{"compound": "PdNi₃Au₃In₃", "space_group": "P3m1, #156", "system": "-2.4% biaxial strain in (0001), no Poisson relaxation", "method": "SOGGA11", "N(E) within ~0.2 eV of E_F [states/eV per atom]": 0.539, "ΔE vs. the undeformed cell [meV atom⁻¹]": 19.15, "avg. in-plane stress (+ = tension) [GPa]": -6.917}
{"compound": "V2Sn", "space_group": "Cmcm", "system": "on the lattice of V2Al", "method": "r²SCAN+D3(BJ)-ATM", "N(E) within ~0.2 eV of E_F [states/eV per atom]": 0.546}
{"compound": "Co₂ZrSi₂", "space_group": "I4/mmm, #139", "method": "r²SCAN", "N(E) within ~0.2 eV of E_F [states/eV per atom]": 0.448}
{"compound": "NbMo₂S₃Se₃", "space_group": "P3m1, #156", "method": "DFT-LDA", "N(E) within ~0.2 eV of E_F [states/eV per atom]": 0.314}